Calculated properties

## Cu$_2$GaBS$_4$ (100) (I$\bar{4}$), slab thickness = 12.7 Å
DFT-PBEsol results
computed smallest direct gap: 1.306 eV